## trigonal Hf4TiS10 in #164, point defect Nb_Ti, 1 in 4
TM results
remark: doubtful
total magnetic moment per cell: 1 Bohr magnetons
largest local spin magnetic moment μ_spin: 0.408 Bohr magnetons

## ScOF in Fddd, neutral F vacancy, 48-atom cell
r2SCAN results
total magnetic moment per cell: 1 Bohr magnetons
largest local spin magnetic moment μ_spin: 0.119 Bohr magnetons

## alpha-cristobalite germanium dioxide, point defect Sc_Ge, 1 in 8
PBEsol+SOC results
total magnetic moment per cell: 1 Bohr magnetons
largest local spin magnetic moment μ_spin: 0.372 Bohr magnetons
largest orbital moment magnitude on any atom: 0.003 Bohr magnetons

## A-type yttrium oxide in #164, point defect H_O (6-fold site), 3.7% H
r2SCAN results
total magnetic moment per cell: 1 Bohr magnetons
largest local spin magnetic moment μ_spin: 0.099 Bohr magnetons

## GaAlSe3, neutral Ga vacancy in a sheet, 30-atom cell
r2SCAN results
total magnetic moment per cell: 1 Bohr magnetons
largest local spin magnetic moment μ_spin: 0.256 Bohr magnetons

## orthorhombic MgZnO2 in #21, point defect Vac_Mg^{0} (site 2 of 2), 24-atom cell
r2SCAN results
total magnetic moment per cell: 2 Bohr magnetons
largest local spin magnetic moment μ_spin: 0.432 Bohr magnetons

## delafossite silver indium oxide, point defect Ca_In, 1 in 7
TM results
remark: doubtful
total magnetic moment per cell: 0.000 Bohr magnetons
largest local spin magnetic moment μ_spin: 0.000 Bohr magnetons

## BaCuP2O7 in P-1, Sr substituting for Ba, 1 in 4
r²SCAN+D4 results
total magnetic moment per cell: 4 Bohr magnetons
largest local spin magnetic moment μ_spin: 0.734 Bohr magnetons

## monoclinic InGa5P4As2 in #8, point defect Vac_Ga^{0} (site 3 of 5), 36-atom cell
GAM results
total magnetic moment per cell: 1.068 Bohr magnetons
largest local spin magnetic moment μ_spin: 0.191 Bohr magnetons

## In2AlN3 in P3m1, neutral In vacancy (site 2 of 4), 36-atom cell
PBEsol results
total magnetic moment per cell: 3 Bohr magnetons
largest local spin magnetic moment μ_spin: 0.498 Bohr magnetons

## monoclinic Ni4ZnO5 in #12, point defect Vac_O^{0} (next to 4 Ni and 2 Zn), 30-atom cell
AK13 results
remark: not the ground state
total magnetic moment per cell: 22 Bohr magnetons
largest local spin magnetic moment μ_spin: 1.671 Bohr magnetons

## rhombohedral BaSrTe2 in #160, point defect Vac_Te^{0} (site 2 of 2), 28-atom cell
HSE06 results
remark: doubtful
total magnetic moment per cell: 0.000 Bohr magnetons